DFT results

monoclinic Rh4InSb3 (Pm, #6) / r2SCAN / mean Bader basin volume V_Bader of Rh: 18.2 Å3 / mean Bader basin volume V_Bader of In: 17.3 Å3 / mean Bader basin volume V_Bader of Sb: 19.5 Å3